Calculated properties

According to LAK on r²SCAN geometries, InGaZnO4 (R3m) with Y on 25% of the Zn sites (3.1×10²¹ cm⁻³) (crystal with Ga and Zn in separate layers, periodic array of neutral dopants, at the undoped r2SCAN lattice, no spin-orbit coupling) (remark: the same calculation in HSE06 missed its lab check) has an optical effective mass of the electrons of 0.647 m_e and a unscreened plasma energy of 2.56 eV.

At the BEEF-vdW on rescaled rev-vdW-DF2 geometries level, a substitutional Si atom in the topmost atomic layer of the stepped Mo(321) surface (remark: the same calculation in rev-vdW-DF2 missed its lab check on pure metals) shows a substitution energy (Si taken from solid Si, Mo returned to solid Mo) of -1.84 eV and a segregation energy (from the like site 4.0 Å deep, negative if this site is favored) of -1.47 eV.

According to ωB97M-V//ωB97X-D3(BJ), the gas-phase DEA reaction MnCl(CO)5 + e⁻ → Mn(CO)5⁻ + Cl (remark: not checked against measurements; far from the other functionals; the double hybrid and the other functionals disagree) has a thermochemical threshold energy at 0 K of 1.16 eV.

According to r²SCAN+rVV10, (dimethylamino)trimethylsilane adsorbed on Si0.5Ge0.5(100)-(2×1), with one H on each dimer atom (1.22 nm² cell) (remark: one random arrangement of the alloy) has a change in the cell's dipole moment on adsorption (positive if its positive end points outward) of 0.16 e Å, a zero-point correction to the adsorption energy of 0.01 eV and a harmonic entropy of adsorption (250 °C, 1 bar) of -168 J/(mol K).

At the DFT (r2SCAN) level, the γ-line for a rigid shift of 1/6[11-2] on the (111) plane of Au (space group Fm-3m) (under 3% tensile strain along the plane's normal, counting the work against that constant stress) shows a slip vector length of 1.684 Å.

At the ωB97M-V/C-PCM//B3LYP-D4 level, HF-mediated B–O bond cleavage of [BF2(OH)-OH]⁻ in water (3 further explicit waters, etchant at 1 mol/L, dissociative path) (remark: this method missed its lab check; the change with temperature is unreliable; rough, as its top isn't a saddle) shows a log10 of the Eyring rate per bond in s⁻¹ (80 °C, 1 mol/L of etchant) of 2.9.

According to LAK on r²SCAN geometries, an O atom (bonded to 2 In and 1 Ga; 3.33 Å from the defect) at an O vacancy (charge +2; the missing O was bonded to 3 In and 1 Ga; nearest metals Ga at 2.1 Å, In at 2.5 Å, In at 2.5 Å, In at 2.6 Å and Zn at 2.8 Å) in amorphous oxide with a metal composition of In:Ga:Zn = 4:1:1 (remark: such values missed their lab check; a learned potential made the glass) has a quadrupole coupling C_Q of ¹⁷O of -2.87 MHz.

At the r²SCAN+rVV10 level, the etch step HCl(g) → Cl (on 1 Si) + H (on 1 N) (HCl splitting its H-Cl bond, starting over Si and N) on clean β-Si3N4(10-10) surface (1.32 nm² cell) shows a highest occupied level of the slab (before the step, relative to vacuum) of -5.13 eV, a lowest unoccupied level of the slab (before the step, relative to vacuum) of -3.27 eV and a change in the cell's outward dipole (at the transition state, from the surface before the step) of 0.02 e Å.

At the PBE0-D3(BJ)//ωB97X-D3(BJ) level, the gas-phase dissociative ionization e⁻ + MoOCl(OEt) → MoCl(OEt) + O⁺ + 2 e⁻ (remark: not checked against measurements) shows a thermochemical threshold energy at 0 K of 20.34 eV.

According to DFT (r2SCAN), an N dangling bond (backed by two Si) with added F near the interface of nitrided SiO2 on Si(001) (2.0 Å into the amorphous SiO2 from interface 2) (remark: one site in one model; the site was built around H, so may be tight; a lower structure may be missing; not checked against measurements) has a passivation reaction energy (negative if exothermic) exchanging atoms with F2 molecules (Fermi level at mid-gap of Si) of -0.98 eV and a passivation reaction energy (negative if exothermic) from HF, releasing 1/2 H2 (Fermi level at mid-gap of Si) of 1.84 eV.

According to RPBE on r²SCAN geometries, Na_Ta in a-Ta4N5 (mean over sites) (remark: not checked against measurements; a learned potential made the glass) has a substitution energy (against bulk Na and bulk Ta) of 1.06 eV.

According to DFT (r2SCAN), In-substituted 4H-SiC (P63mc, 2.08% of C atoms replaced, dopant density 1.0×10²¹ cm⁻³) (periodic array of neutral dopants, site beside 4 Si (hexagonal), at the undoped r2SCAN lattice, a competing form, moved to the site beside 4 Si (quasi-cubic), site symmetry 3m) (remark: not checked against measurements) has an energy relative to the preferred form with site symmetry 3m of 0.11 eV, a mean nearest-neighbor distance of In of 2.283 Å, a shortest nearest-neighbor distance of In of 2.276 Å, a longest nearest-neighbor distance of In of 2.285 Å, a displacement of In from the lattice site of 0.03 Å and a magnetic moment per dopant of 1 μB.

At the r²SCAN ΔSCF level, an O atom (neighbours Ga at 1.87 Å (which has 3 O), Ga at 1.95 Å (5 O), In at 2.12 Å (5 O); 2.69 Å from the defect) at interstitial H (charge -1; as H on metal; nearest metals Ga at 1.5 Å, In at 3.0 Å, In at 3.0 Å, Ga at 3.1 Å and Ga at 3.2 Å) in a-InGaO (In:Ga = 1:2) (remark: not checked against measurements; a learned potential made the glass; usually not the lowest form at this charge; without the cell's charged background, about 0.2 eV higher per unit of positive charge) shows a core-level O 1s binding-energy shift (relative to its element's mean in the defect-free film) of -0.01 eV.

According to r²SCAN ΔSCF on r²SCAN+rVV10 geometries, a surface Al atom (bonded to 3 O, and to O of the adsorbate; 0.3 Å above the adsorbate-free surface's top heavy atom) beside intact adsorbed HCOOH on bare, unpassivated (0001) surface of the α polymorph of Al2O3 (coverage 0.73 per nm²) (remark: its calibration, in a metal, may not carry over; at best metastable, as a reacted form is lower) has a core-level Al 2p3/2 binding energy (from the vacuum level of the adsorbate-free surface, calibrated to one measured line) of 78.65 eV.

At the DFT-LDA level, layered hexagonal GaN co-doped with 12.5 cat% Zn and 12.5 cat% Zr, held flat (stress-free, one quasi-random Ga36Zn6Zr6N48 cell) (remark: not checked against measurements) shows an energy relative to the wurtzite phase of 302.1 meV per formula unit.

According to B2GP-PLYP-D3(BJ)//ωB97X-D3(BJ), the gas-phase dissociative ionization e⁻ + RuCpEt(CO)2 → RuCpEt(CO)⁺ + CO + 2 e⁻ (remark: not checked against measurements) has a thermochemical threshold energy at 0 K of 8.85 eV.

According to r²SCAN with HSE06 band edges + a polaron self-interaction correction, zirconium-site lanthanum in polar orthorhombic ZrO2 (remark: a charge may not be stable; such peaks were too low in GaN; this method missed its lab check on levels) has an emission peak if radiative (electron capture at charge 0) of 3.38 eV.

According to LAK ΔSCF on r²SCAN geometries, an O atom (neighbours In at 2.14 Å (which has 6 O), In at 2.15 Å (4 O), In at 2.22 Å (6 O); 2.65 Å from the defect) at interstitial H (charge -1; as H on metal; nearest metals Zn at 1.7 Å, In at 1.8 Å, Zn at 3.0 Å, In at 3.2 Å and In at 3.3 Å) in a-InZnO (In:Zn = 2:1) (remark: not checked against measurements; a learned potential made the glass; usually not the lowest form at this charge; without the cell's charged background, about 0.2 eV higher per unit of positive charge) has a core-level O 1s binding-energy shift (relative to its element's mean in the defect-free film) of 0.06 eV.

At the DFT-LDA level, anatase TiO2 with 1 Ti replaced by Te in a supercell of 8 formula units (stress-free, space group P-42m, the ideal anatase cell's axes a ≤ b, single domain at 0 K and fixed strain) (remark: the same calculation in r2SCAN+rVV10 missed its lab check; functionals disagree on whether it's polar; the gap is narrow, which makes responses unsure) shows a lowest principal static permittivity of 37.1, a middle principal static permittivity of 96.5 and a highest principal static permittivity of 96.5.

According to harmonic transition-state theory on optB88-vdW//rev-vdW-DF2, the decomposition of surface-bound NH3 to surface-bound NH2 and H on Ru(10-15) with 5.9 coadsorbed C2H5 per nm² (1.35 nm² cell) (remark: the same calculation in rev-vdW-DF2 missed its lab check on clean surfaces' barriers; the layer has a lower arrangement that the search missed; the layer rearranges into a higher form than its reference, and a lower one may exist; the search may have missed a lower arrangement of the layer) has a log10 of the forward rate constant in s⁻¹ (200 °C) of 4.1, a log10 of the forward rate constant in s⁻¹ (300 °C) of 5.6 and a log10 of the forward rate constant in s⁻¹ (400 °C) of 6.7.

According to DFT (r2SCAN), flat, uncontaminated (10-10) face of C40 VSi2 with V as the outermost layer (cut with its top layer 0.64 Å above the next (Si) layer, primitive surface cell) has a relaxation of the top interlayer spacing (negative if it contracts) of -38.9 %.

According to transition-state theory on rev-vdW-DF2//r²SCAN+rVV10, the etch step (*Si)Ge(OH)3 + H2O(g) → *SiH + Ge(OH)4(g) (H2O breaking the last Ge-Si back bond) on (111) surface of silicon with one H atop every top-layer Si atom (1.15 nm² cell) (remark: r2SCAN+rVV10 missed its lab check on barriers) has a log10 of the rate of crossing the barrier in s⁻¹ (from the gas at 1 Torr, per free site, 25 °C) of -23.7, a log10 of the rate of crossing the barrier in s⁻¹ (from the gas at 1 Torr, per free site, 250 °C) of -12.9, a log10 of the rate of crossing the barrier in s⁻¹ (from the gas at 1 Torr, per free site, 600 °C) of -7.0, a log10 of the rate constant of crossing the barrier in s⁻¹ (from the adsorbed state, 25 °C) of -20.0, a log10 of the rate constant of crossing the barrier in s⁻¹ (from the adsorbed state, 250 °C) of -6.4 and a log10 of the rate constant of crossing the barrier in s⁻¹ (from the adsorbed state, 600 °C) of 0.8.

According to PBEsol on r²SCAN geometries, slip by 1/3[-12-10] on (10-10) in CdS (space group P63mc) (between atomic planes 2.35 Å apart, under 2% tensile biaxial strain in the plane) (remark: not checked against measurements) has a unstable stacking fault energy (relaxed only along the normal) of 637 mJ/m².

At the PBE0-D3(BJ)//ωB97X-D3(BJ) level, the gas-phase dissociative ionization e⁻ + GeH2(SMe2) → GeH2⁺ (as loosely held pieces) + Me2S + 2 e⁻ (remark: not checked against measurements) shows a thermochemical threshold energy at 0 K of 9.90 eV.